Calculated properties

At the r2SCAN meta-GGA level, VSi2 [P6222] (C40 structure, in tension along [2-1-10], other stresses relaxed) (remark: run without spin, though a magnetic state lies lower at the highest stress) shows a strain energy (at 15% tensile strain) of 220.8 meV/atom, a strain energy (at 17.5% tensile strain) of 279.0 meV/atom, a strain energy (at 20% tensile strain) of 337.7 meV/atom and a strain energy (at 22.5% tensile strain) of 395.2 meV/atom.
According to r2SCAN meta-GGA, a Zn atom (bonded to 3 O; to 4 O without the defect; 1.52 Å from the defect) at an O vacancy (charge 0; the missing O was bonded to 4 Zn; nearest metals Zn at 1.5 Å, Zn at 1.6 Å, Zn at 1.7 Å, Zn at 2.9 Å and Zn at 3.2 Å) in amorphous In-Ga-Zn oxide (In:Ga:Zn = 5:1:6) (remark: such values missed their lab check; a learned potential made the glass; the sign means little, as η is near 1) has a quadrupole coupling C_Q of ⁶⁷Zn of -9.4 MHz and a field-gradient asymmetry η of 0.99.
At the PBEsol on HSE06 geometries level, Re on the Mg site (ReMg) in periclase (magnesium oxide) (charge +3, spin 1, about D4h symmetry, nucleus: O with 1 Re at 1.95 Å and 5 Mg at 2.18 to 2.34 Å, 1.95 Å from the atom with the most spin, mean of 4 alike) shows an isotropic ¹⁷O hyperfine coupling a of -0.46 MHz, an axial ¹⁷O hyperfine coupling b (A∥ = a + 2b) of -6.48 MHz, a quadrupole coupling eQVzz/h of ¹⁷O of 2.36 MHz and a net spin on the atom (in its Voronoi cell) of 0.078 electrons.
According to HSE06 hybrid DFT, the N-Ta pair (NO–TaHf) in hafnia [Pca2₁, no. 29] (charge +1, spin 1/2, on the O site with 3 Hf at a mean 2.10 Å, about C1 symmetry, nucleus: Ta with 1 N at 2.00 Å and 6 O at 2.02 to 2.15 Å, part of the defect, 2.0 Å from the atom with the most spin) (remark: transition-metal guests' couplings missed their lab check; the electron may be partly the host's own; the isotropic part lacks core polarization; in a test radical the isotropic part was over 25% off the all-electron value) has an axial ¹⁸¹Ta hyperfine coupling b (A∥ = a + 2b) of 2.36 MHz.
At the PBEsol ΔSCF on HSE06 geometries level, a Si atom (bonded to 3 O at 1.61 to 1.64 Å and 1 Si at 2.44 Å; 1.4 Å from the defect's centre; 4.3 Å into the amorphous SiO2 from the interface) at an O vacancy (charge 0; 4.8 Å into the amorphous SiO2 from the interface) in a stack of amorphous Al2O3 on amorphous SiO2 (remark: atoms' shifts narrowly missed their lab check; one small model of the interface; the frozen core made Si's shifts 12% too large in test molecules) shows a core-level Si 2p binding-energy shift (relative to the same atom without the defect) of -0.56 eV, an initial-state part of the Si 2p shift (relative to the same atom without the defect) of -0.09 eV and a final-state (screening) part of the Si 2p shift (relative to the same atom without the defect) of -0.47 eV.
According to ωB97M-V/C-PCM//B3LYP-D4, the Si–H bond-breaking reaction of the model silicon cluster SiH(SiH₃)(OH)-H with HF₂⁻ in water (3 further explicit waters, etchant at 1 mol/L, associative path) (remark: this method missed its lab check) has a Gibbs energy of the reactant complex relative to the separated reactants (25 °C) of 21.6 kJ/mol, a Gibbs energy of the first transition state relative to the separated reactants (Si-F forms, 25 °C) of 57.8 kJ/mol, a Gibbs energy of the intermediate relative to the separated reactants (adduct, 25 °C) of 30.6 kJ/mol, a Gibbs energy of the second transition state relative to the separated reactants (Si-H breaks and H transfer, 25 °C) of 50.0 kJ/mol and a Gibbs energy of the product complex relative to the separated reactants (25 °C) of -83.3 kJ/mol.
At the r²SCAN molecular dynamics level, one impact of a neutral 25 eV Ne atom on dimerized Si(100) (2×1) with a single F chemisorbed on every dimer atom (incident along the normal, aimed at a point 0.1 Å from the highest Si atom, on a line that passes 0.59 Å from F 1.5 Å above the top and 0.10 Å from Si at the top, slab at 0 K) (remark: not checked against measurements; one trajectory, not a mean) shows a number of the slab's bonds left broken (between the atoms that remain, after relaxing) of 2 and a number of new bonds in the slab (between the atoms that remain, after relaxing) of 2.
At the RPBE on r²SCAN geometries level, V on Ta's site in amorphous Ir45Ta55 (mean over sites) (remark: not checked against measurements; a learned potential made the glass; only 2 sites gave a value; sites were chosen for an easy hop of the host's atom) shows a binding energy to a neighbouring Ta vacancy (positive if they attract) of -0.59 eV and a barrier to hop into a neighbouring Ta vacancy of 0.67 eV.
According to r²SCAN+rVV10, the band of the symmetric Mo-O stretch of O bonded to Mo (one mode per cell) at the reacting site before the step O-MoO2Cl* + H2O → O-MoO2(OH)* + HCl (earlier: MoO2Cl2 binds at O-H and loses Cl as HCl) on amorphous InGaZnO₄ slab bearing 6.9 OH per square nanometer of surface (1.2 nm² cell) (remark: not checked against measurements; one small patch, and a learned potential made the glass) has an infrared intensity (per cell, field normal to the surface) of 38 km/mol.
At the rev-vdW-DF2 level, the band of the O-H stretch of hydrogen-bonded OH bonded to two Zr (the lower in wavenumber of 2 such; one mode per cell) at the reacting site after the step O-H* + MoO2Cl2 → O-MoO2Cl* + HCl on hydroxylated monoclinic ZrO2(001), with 7.5 bridging OH per nm² (1.1 nm² cell) (remark: not checked against measurements; the product may have lower forms) shows an infrared intensity (per cell, field normal to the surface) of 1.7 km/mol.
According to r2SCAN meta-GGA, α-Ga₂O₃ (R-3c) doped with Hf on 6.25% of the Ga sites (2.6×10²¹ cm⁻³) (periodic array of neutral dopants, at the undoped r2SCAN lattice, no spin-orbit coupling) (remark: not checked against measurements) has a Fermi level above the conduction band edge of 1.683 eV.
At the HSE06 on r²SCAN geometries level, an O atom (neighbours In at 2.09 Å (which has 5 O), In at 2.11 Å (6 O), In at 2.17 Å (6 O), In at 2.40 Å (7 O); 3.95 Å from the defect) at interstitial H (charge -1; as H on metal; nearest metals In at 1.8 Å, In at 1.9 Å, Zn at 2.2 Å, Zn at 3.5 Å and In at 3.5 Å) in amorphous indium-zinc oxide (5:1 In:Zn) (remark: such values missed their lab check; a learned potential made the glass; usually not the lowest form at this charge) shows a quadrupole coupling C_Q of ¹⁷O of 3.58 MHz and a field-gradient asymmetry η of 0.48.
At the r²SCAN+rVV10 level, the reaction Hf-O + HBr → Hf-Br + H-O of one molecule with one Hf-O bond in amorphous HfSiO4 (at one 1.99 Å bond picked for a low transition state, with the attacked Hf bonded to 5 O, and the leaving O to 1 Si and 1 Hf at an angle of 109° to the bond) (remark: not checked against measurements; a learned potential made the glass; the search is unsure in glasses with a metal) shows an energy of the molecule beside the bond before it reacts (relative to the free gas and the empty glass) of -0.52 eV.
At the G0W0@ωB97X-D3(BJ)//ωB97X-D3(BJ) level, gaseous ScCl2(OSiMe3) (name: dichloro(trimethylsiloxo)scandium) (remark: not checked against measurements) shows a binding energy of occupied level 13 (counted from the highest, with levels of like energy grouped) of 23.2 eV, a binding energy of occupied level 14 (counted from the highest, with levels of like energy grouped) of 23.9 eV and a binding energy of occupied level 15 (counted from the highest, with levels of like energy grouped) of 29.3 eV.
According to LAK ΔSCF on r²SCAN geometries, an O atom (neighbours Ga at 1.88 Å (which has 3 O), Zn at 1.93 Å (4 O), Zn at 1.95 Å (4 O), In at 2.29 Å (6 O); 2.81 Å from the defect) at an O vacancy holding two H (charge 0; as two H on metals; the missing O was bonded to 1 In and 2 Ga; nearest metals Ga at 2.1 Å, In at 2.1 Å, Ga at 2.4 Å, Ga at 3.2 Å and In at 3.7 Å) in amorphous InGaZnO_x (In/Ga/Zn molar ratio 3/2/1) (remark: not checked against measurements; a learned potential made the glass) has a core-level O 1s binding-energy shift (relative to its element's mean in the defect-free film) of 0.08 eV.
At the r²SCAN+rVV10 level, a gain peak (mostly the O-H stretch of hydrogen-bonded OH bonded to Si; the lower in wavenumber of 2 such) in the infrared difference spectrum (after less before, reacting groups only, field normal to the surface, 20 cm-1 line width) of the step Al-O-H* + Hf(NMe2)4 → Al-O-Hf(NMe2)3* + HNMe2 (earlier: AlMe3 monomer binds at O-H and loses Me as CH4, then H2O replaces the grafted group's Me with OH, releasing CH4 (twice)) on α-cristobalite SiO2(101) with 4.9 single silanols per nm² (1.6 nm² cell) (remark: not checked against measurements; the product may have lower forms) shows an infrared intensity gained (per cell, as that of one line of the same height) of 1400 km/mol.
According to BEEF-vdW on rev-vdW-DF2 geometries, an ordered monolayer of the carboxylic acid C12H24O3 (R-COOH → RCOO* + ½ H2, R = 11-hydroxyundecyl) on bare (111)-oriented silver surface (remark: not checked against measurements; a small difference, which magnifies errors) has a reaction energy per added molecule (on going from 3.97 to 4.63 per nm², negative if favourable) of -1.2 eV and a reaction energy per added molecule (on going from 4.63 to 5.56 per nm², negative if favourable) of -0.2 eV.
At the RPBE//rev-vdW-DF2 level, H2O adsorbed on Mo(110) precovered with 1.1 PhMe per nm² (1.75 nm² cell) (remark: the same calculation in rev-vdW-DF2 missed its lab check on clean surfaces) shows an adsorption energy (negative if bound) of -0.23 eV.
At the RPBE ΔSCF on r²SCAN+rVV10 geometries level, a Cl atom (in ClGa; bonded to Ga) of reacted GaCl3 (split into ClGa (on Co) and 2 × Cl (on Co)) on bare (0001)-oriented cobalt surface (coverage 1.19 per nm²) (remark: its lab check passed, but had no case like this; other products may be lower; a charge-transfer final state, so the main line may lie higher) shows a core-level Cl 2p3/2 binding energy (from the Fermi level, calibrated to one measured line) of 198.49 eV.
According to harmonic transition-state theory on RPBE//rev-vdW-DF2, the reaction Ru(cymene)(chd)* → Ru(cymene)* + chd* on Ru(0001) precovered with 7.5 O per nm² (1.59 nm² cell, chd: 1,3-cyclohexadiene, cymene: p-cymene) (remark: the path may rise further; only an estimate, as no saddle converged; may be too fast, as any rise to the separated fragments isn't counted) has a log10 of the reaction probability per collision from the gas (300 °C, if the layer doesn't block it) of -19.1.
According to r²SCAN+rVV10 on r²SCAN geometries, the recoil ejection of SO from the surface of monolayer of MoS2, then modified (S replaced by 2 O: 2.9 per nm²) (kick along the outward normal to the group SO as a whole, which has 2 S-O bonds to the surface and whose S lies 0.87 Å below the highest atom, 1.40 nm² cell at 0 K) (remark: not checked against measurements) has a frozen-atom removal energy (to take neutral SO far away with every atom frozen) of 3.75 eV.
According to r²SCAN on r²SCAN+rVV10 geometries, a C atom (bonded to H and 2 O, and to O of the surface) of intact adsorbed HCOOH on hydroxylated hexagonal La2O3(0001), with 10.0 OH per nm² (coverage 0.83 per nm²) (remark: one of several forms of this termination; the surface is metastable, as it has a lower form; at best metastable, as a reacted form is lower; a bond of the surface opens) has a Bader charge of C (ground state) of 1.61 e.
According to rev-vdW-DF2, H adatom on Cl-precovered (2.5 per nm²), Si-terminated IrSi(011) (axes b < a < c) (1.57 nm² cell) has a net Bader charge on the adsorbate of -0.04 e, a work function change on adsorption of -0.03 eV and a highest harmonic wavenumber of the adsorbate of 2105 cm-1.
At the ωB97M-V//ωB97X-D3(BJ) level, the gas-phase dissociative ionization e⁻ + SbCl3(thf) → SbCl2(thf) + Cl⁺ + 2 e⁻ (thf: tetrahydrofuran) (remark: not checked against measurements) shows a thermochemical threshold energy at 0 K of 16.41 eV.
At the DD-r²SCAN level, the Ca-Cd pair (CaGa–CdGa) in wurtzite gallium nitride [P6₃mc, no. 186] (net spin 1 μB at charge -1 and 0 μB at charge -2, in a metastable form at charge -2) (remark: the pair isn't bound at some charges) shows a transition level above valence band (-1/-2) of 1.63 eV and a transition level below conduction band (-1/-2) of 2.06 eV.
At the r2SCAN meta-GGA level, the V_Si–C complex in nickel disilicide [Fm3̄m, no. 225] (C next to 4 Si, one Ni atom moved from its own site to a site of Si) (remark: rough, from a coarse k-mesh) shows a relaxation volume of -8.3 Å³.
At the rev-vdW-DF2//r²SCAN+rVV10 level, the removal of one surface atom as SiBr3(g) on 9.8 Br atoms nm⁻² on initially bare Si₀.₅Ge₀.₅(100) with p(2×2) buckled dimers (1.23 nm² cell) (remark: not checked against measurements; a rebuilt layer, which a real surface needn't reach; an upper bound; one random arrangement of the alloy) shows a removal energy (at the easiest site found, with any ligands taken from the surface) of 2.49 eV.
According to PBEsol on HSE06 geometries, the Sr-Ta pair (SrHf–TaHf) in HZO [Pc, no. 7] (polar orthorhombic phase, Hf and Zr in alternate (001) planes, charge 0, spin 1/2, about C1 symmetry, nucleus: Ta with 7 O at 1.85 to 2.28 Å, part of the defect, 3.74 Å from the atom with the most spin) (remark: this charge is never the stable one) has a net spin on the atom (in its Voronoi cell) of 0.000 electrons.
At the PBEsol on rescaled r²SCAN geometries level, brittle cleavage along a (111) sheet of Nb solutes occupying Rh lattice sites in rhodium metal [Fm3̄m, no. 225] (4.0 Nb per nm² or 1 per 4 primitive cells of the plane, neutral cell, cut between atomic planes 2.19 Å apart) (remark: the same calculation in r2SCAN missed its lab check; may be of another magnetic state) shows a change in the relaxed work of separation per Nb atom (its segregation energy from the crystal to the new surface, negative if it embrittles) of 0.28 eV and a relative change in the relaxed work of separation (from the pure crystal's) of 3.7 %.
According to ωB97M-V/C-PCM//B3LYP-D4, the aqueous cleavage of the Sc-O bond of Sc(OH)2(H2O)-OSi(OH)3 (a cluster model of a silicate of Sc) by H3PO4 (3 further explicit waters, etchant at 1 mol/L, an alternative to the lowest path found, a path on which the metal first binds the new group) (remark: this method missed its lab check; the metal has fewer neighbors than in many solids, so may react far more easily than its film; the metal may hold too few waters; ωB97M-V's barriers on metals are below measured ones; forms with a further bridge, which can be much lower, were left out) has a Gibbs energy barrier at 25 °C (largest rise from the reactants or any minimum reached first) of 79.5 kJ/mol.
At the HISS level, C on Si's site next to F on C's site in 4H-SiC [P63mc] (on the hexagonal site of Si and the quasi-cubic site of C, net spin 1 μB at charge +2 and 0 μB at charge +1) (remark: may be a broken-symmetry spin state; one vibration describes it poorly; such values missed their lab check) shows a Huang Rhys factor (charge +2, from the geometry of charge +1) of 21, an effective phonon energy (charge +2, along the +2/+1 configuration coordinate) of 33 meV, a Huang Rhys factor (charge +1, from the geometry of charge +2) of 12, an effective phonon energy (charge +1, along the +2/+1 configuration coordinate) of 42 meV and an emission width at 0 K (hole capture at charge +1) of 0.33 eV.
At the r²SCAN+rVV10 level, a near-interfacial O_i defect in the a-Al₂O₃/single-layer MoS₂ heterostructure (2.1 Å into the amorphous Al2O3 from interface 1, bonded to 1 Al + 1 O at charge +2, bonded to 2 Al + 1 H at charge -2) (remark: one site in one model; the glass itself may hold the carrier; includes a wider rearrangement of the stack; not converged with the cell's size; an unsure charge correction; the same calculation in HSE06 missed its lab check) shows a transition level above valence band of monolayer MoS2 (+2/0) of 0.12 eV.